First-principles data

Formula & Case & Theory & Remark & Result \\
\hline
Ru(0001), with a quarter layer of O in hcp hollows (2×2) & C atom (in C5H5; bonded to H and 2 C, and to Ru of the surface; C-C 1.43 to 1.47 Å, C-surface Ru 2.24 Å; one of 3 alike) of the adsorbed product of the step RuCp2 → Ru(C5H5)* + C5H5*, coverage 0.99 per nm² & RPBE ΔSCF on r2SCAN+rVV10 geometries & its lab check passed, but had no case like this; the product may have lower forms & E$_{B}$(C 1s) (E$_{F}$ = 0, calibrated to one experimental line) 284.01 eV \\
OH-terminated amorphous Al$_{2}$O$_{3}$ (7.2 OH nm⁻²) & C atom (bonded to 3 H and C) of intact adsorbed RuCpEt(CO)2, coverage = 0.90/nm2 & r2SCAN ΔSCF on r2SCAN+rVV10 geometries & its lab check passed, but had no case like this; one small patch, and a learned potential made the glass; the surface is metastable, as it has a lower form & C 1s BE (vs. E$_{vac}$ of the adsorbate-free surface, one-point calibration to experiment) 289.85 eV \\
bare C54-TiSi2(001) & C atom (bonded to 3 H and Al, and to Ti of the surface) of intact adsorbed AlMe2Cl, coverage 0.64 per nm² & PBEsol ΔSCF on r2SCAN+rVV10 geometries & its lab check passed, but had no case like this; the thin slab distorts; the surface is metastable, as it has a lower form; at best metastable, as a reacted form is lower & E$_{B}$(C 1s) (E$_{F}$ = 0, calibrated to one experimental line) 284.18 eV \\
bare monoclinic ZrO2(-111) & C atom (in C4F4; bonded to 2 F and C, and to O of the surface) of reacted hexafluorobutadiene (split into C4F4 (on O and Zr) and 2 × F (on Zr)), coverage 0.75 per nm² & r2SCAN ΔSCF on r2SCAN+rVV10 geometries & its lab check passed, but had no case like this; other products may be lower & C 1s BE (vs. E$_{vac}$ of the adsorbate-free surface, one-point calibration to experiment) 296.07 eV \\
bare W(110) surface & C atom (in C6H6N; bonded to H and 2 C, and to W of the surface; C-C 1.46 to 1.47 Å, C-surface W 2.18 Å; one of 3 alike) of the adsorbed product of the step aniline → NHPh* + H* (aniline dissociates at a bond to H), coverage = 0.88/nm2 & PBEsol ΔSCF on r2SCAN+rVV10 geometries & its lab check passed, but had no case like this; the product may have lower forms & E$_{B}$(C 1s) (E$_{F}$ = 0, calibrated to one experimental line) 284.07 eV \\
TiN(111) covered by 2/3 ML O + 1/3 ML OH, both on the N sites that continue the bulk lattice & C atom (in C7H18NSi, which has no bond to the surface; bonded to 2 H, N and C; one of 2 alike) of reacted trimethyl(pyrrolidino)silane (turned into C7H18NSi (with H from the slab, with no bond to the surface)), coverage = 1.08/nm2 & RPBE ΔSCF on r2SCAN+rVV10 geometries & its lab check passed, but had no case like this; an idealized termination; other products may be lower; the hole is probably overscreened in this small cell; a charge-transfer final state, so the main line may lie higher & E$_{B}$(C 1s) (E$_{F}$ = 0, calibrated to one experimental line) 287.43 eV \\
Si(100)-(2×1), with one OH and one H on each dimer, and every OH on the same side of the row & C atom (in CH4O2S, which has no bond to the surface; bonded to 3 H and S) of reacted MeSO3H (split into CH4O2S (with no bond to the surface) and O (on Si)), coverage 0.85 per nm² & r2SCAN ΔSCF on r2SCAN+rVV10 geometries & its lab check passed, but had no case like this; other products may be lower & C 1s BE (vs. E$_{vac}$ of the adsorbate-free surface, one-point calibration to experiment) 289.64 eV \\
gaseous tert-butylamine (tBuNH2) & C atom (bonded to N and 3 C), isolated-molecule calculation & HSE06 ΔSCF on r2SCAN+rVV10 geometries & - & C 1s ionization potential (IP, relative to vacuum, aligned to one experimental line) 291.54 eV; shift in C 1s core ionisation energy relative to carbon attached to 4 H in CH$_{4}$ gas 0.70 eV \\
CoSi$_{2}$(111) (bare, Si-Co-Si termination) & C atom (bonded to 3 H and Si; one of 3 alike) of intact adsorbed SiMe3(NMe2), coverage = 0.91/nm2 & PBEsol ΔSCF on r2SCAN+rVV10 geometries & its lab check passed, but had no case like this; the hole is probably overscreened in this small cell & E$_{B}$(C 1s) (E$_{F}$ = 0, calibrated to one experimental line) 284.40 eV \\
dried non-crystalline SiO$_{2}$ with strained, surface-exposed Si and free OH at an areal density of 1.4 nm⁻² & C atom (in CH3; bonded to 3 H, and to Si of the surface) of reacted InMe3 (split into C2H6In (on O) and CH3 (on Si)), coverage = 0.69/nm2 & PBEsol ΔSCF on r2SCAN+rVV10 geometries & its lab check passed, but had no case like this; one small patch, and a learned potential made the glass; the surface is metastable, as it has a lower form; other products may be lower & C 1s BE (vs. E$_{vac}$ of the adsorbate-free surface, one-point calibration to experiment) 290.61 eV \\
hydroxylated monoclinic HfO$_{2}$($\bar{1}$11) surface (2.3 terminal OH/nm², 2.3 bridging OH/nm²) & C atom (in CH3O3S; bonded to 3 H and S) of the adsorbed product of the step OH* + MeSO3H → O3SMe* + H2O, coverage = 0.76/nm2 & PBEsol ΔSCF on r2SCAN+rVV10 geometries & its lab check passed, but had no case like this; the product may have lower forms & C 1s BE (vs. E$_{vac}$ of the adsorbate-free surface, one-point calibration to experiment) 291.21 eV \\
bare Cu(111) & C atom (bonded to 3 F, and to Cu of the surface) of intact adsorbed CF3, coverage 1.14 per nm² & r2SCAN ΔSCF on r2SCAN+rVV10 geometries & its lab check passed, but had no case like this & E$_{B}$(C 1s) (E$_{F}$ = 0, calibrated to one experimental line) 289.05 eV \\
bare Rh(111) surface & C atom (bonded to 3 H and C; one of 2 alike) of intact adsorbed Ru(EtCp)2, coverage = 1.01/nm2 & PBEsol ΔSCF on r2SCAN+rVV10 geometries & its lab check passed, but had no case like this; partly dissociated, with a bond stretched by over 18% & E$_{B}$(C 1s) (E$_{F}$ = 0, calibrated to one experimental line) 284.26 eV \\
bare Pd(111) surface & C atom (in C3H9Si; bonded to 3 H and Si; one of 3 alike) of the adsorbed product of the step SiMe3(NMe2) → SiMe3* + NMe2*, coverage = 0.95/nm2 & RPBE ΔSCF on r2SCAN+rVV10 geometries & its lab check passed, but had no case like this; the product may have lower forms & E$_{B}$(C 1s) (E$_{F}$ = 0, calibrated to one experimental line) 283.42 eV \\
bare RuAl(110) & C atom (bonded to H, 2 C and Ni, and to Ru of the surface; one of 2 alike) of intact adsorbed NiCp2, coverage 1.00 per nm² & r2SCAN ΔSCF on r2SCAN+rVV10 geometries & its lab check passed, but had no case like this; partly dissociated, with a bond stretched by over 18% & E$_{B}$(C 1s) (E$_{F}$ = 0, calibrated to one experimental line) 284.22 eV \\
Si$_{0.5}$Ge$_{0.5}$(100)-(2×1) with the dangling bond of every dimer atom saturated by one H & C atom (in C4F6; bonded to 2 C and F; one of 2 alike) of reacted hexafluorobutadiene (inserted into a surface Ge-Si bond), coverage = 0.82/nm2 & PBEsol ΔSCF on r2SCAN+rVV10 geometries & its lab check passed, but had no case like this; one random arrangement of the alloy; other products may be lower; less sure, as electrons probably drifted into a level that the hole pulls down & C 1s BE (vs. E$_{vac}$ of the adsorbate-free surface, one-point calibration to experiment) 291.82 eV \\
pristine NiAl(110) & C atom (bonded to O and Mo; one of 4 alike) of intact adsorbed Mo(CO)6, coverage = 1.08/nm2 & PBEsol ΔSCF on r2SCAN+rVV10 geometries & its lab check passed, but had no case like this; at best metastable, as a reacted form is lower & E$_{B}$(C 1s) (E$_{F}$ = 0, calibrated to one experimental line) 286.26 eV \\
bare Co(0001) surface & C atom (bonded to H and 2 C, and to 2 Co of the surface) of intact adsorbed acetylacetone (enol), coverage = 1.19/nm2 & r2SCAN ΔSCF on r2SCAN+rVV10 geometries & its lab check passed, but had no case like this & E$_{B}$(C 1s) (E$_{F}$ = 0, calibrated to one experimental line) 284.51 eV \\
Mo(110) surface with a 1/2 ML (2×1) oxygen overlayer in threefold sites & C atom (bonded to 3 H and C; one of 2 alike) of intact adsorbed acetone, coverage = 0.89/nm2 & r2SCAN ΔSCF on r2SCAN+rVV10 geometries & - & E$_{B}$(C 1s) (E$_{F}$ = 0, calibrated to one experimental line) 285.37 eV \\
pristine AlN(10$\bar{1}$0) & C atom (in C2H3O2; bonded to 2 O and C) of reacted acetic acid (split into C2H3O2 (on Al) and H (on N)), coverage = 1.08/nm2 & HSE06 ΔSCF on r2SCAN+rVV10 geometries & its lab check passed, but had no case like this; other products may be lower; less sure, as electrons probably drifted into a level that the hole pulls down & C 1s BE (vs. E$_{vac}$ of the adsorbate-free surface, one-point calibration to experiment) 294.34 eV \\
bare β-Si3N4(0001) & C atom (in C3H9Si; bonded to 3 H and Si, and to Si of the surface) of the adsorbed product of the step SiMe3(NMe2) → SiMe3* + NMe2*, coverage 0.67 per nm² & PBEsol ΔSCF on r2SCAN+rVV10 geometries & its lab check passed, but had no case like this; the surface is metastable, as it has a lower form; the product may have lower forms & C 1s BE (vs. E$_{vac}$ of the adsorbate-free surface, one-point calibration to experiment) 290.43 eV \\
OH-terminated amorphous InGaZnO$_{4}$ (6.9 OH nm⁻²) & C atom (in C2H5; bonded to 3 H and C) of reacted AlEt3 (split into C4H10Al (on O) and C2H5 (on Ga)), coverage = 0.86/nm2 & r2SCAN ΔSCF on r2SCAN+rVV10 geometries & its lab check passed, but had no case like this; one small patch, and a learned potential made the glass; the surface is metastable, as it has a lower form; other products may be lower & C 1s BE (vs. E$_{vac}$ of the adsorbate-free surface, one-point calibration to experiment) 289.68 eV \\
gaseous (tert-butylimido)tris(diethylamido)niobium (Nb(NtBu)(NEt2)3) & C atom (bonded to 3 H and C; the higher in binding energy of 2 such; one of 6 alike), isolated-molecule calculation & RPBE ΔSCF on r2SCAN+rVV10 geometries & its lab check passed, but lacked some of these elements & C 1s ionization potential (IP, relative to vacuum, aligned to one experimental line) 289.89 eV; shift in C 1s core ionisation energy relative to carbon attached to 4 H in CH$_{4}$ gas -0.95 eV \\
gaseous tris(isopropylcyclopentadienyl)lanthanum (La(iPrCp)3) & C atom (bonded to 3 H and C; the lower in binding energy of 2 such; one of 4 alike), isolated-molecule calculation & RPBE ΔSCF on r2SCAN+rVV10 geometries & its lab check passed, but lacked some of these elements & C 1s ionization potential (IP, relative to vacuum, aligned to one experimental line) 290.09 eV; shift in C 1s core ionisation energy relative to carbon attached to 4 H in CH$_{4}$ gas -0.75 eV \\
bare MgO(100) & C atom (in C3H9Si; bonded to 3 H and Si; one of 3 alike) of the adsorbed product of the step SiMe3(NMe2) → SiMe3* + NMe2*, coverage 0.71 per nm² & PBEsol ΔSCF on r2SCAN+rVV10 geometries & its lab check passed, but had no case like this; the product may have lower forms & C 1s BE (vs. E$_{vac}$ of the adsorbate-free surface, one-point calibration to experiment) 288.48 eV \\
bare Ir(111) surface & C atom (bonded to O and 2 C) of intact adsorbed acetone, coverage = 0.98/nm2 & r2SCAN ΔSCF on r2SCAN+rVV10 geometries & - & E$_{B}$(C 1s) (E$_{F}$ = 0, calibrated to one experimental line) 285.96 eV \\
gaseous iodomethane (CH3I) & C atom (bonded to 3 H and I), isolated-molecule calculation & HSE06 ΔSCF on r2SCAN+rVV10 geometries & - & C 1s ionization potential (IP, relative to vacuum, aligned to one experimental line) 291.65 eV; shift in C 1s core ionisation energy relative to carbon attached to 4 H in CH$_{4}$ gas 0.81 eV \\